Simulation summary

At the DFT-r2SCAN level, Ti2ReB2 (titanium rhenium boride) (P4/mbm) shows a density of electronic states at ε_F of 0.21 per eV per atom.